DFT results

SrCaI4 (space group P2/m) | r2SCAN+rVV10 | density: 4.12 g/cm³ | energy above competing phases: 11 meV/atom | cohesive energy: 3.55 eV/atom
BaMg2N2 (space group P-3m1), NM calculation | DFT-r2SCAN | density: 4.52 g/cm³ | cohesive energy: 3.75 eV/atom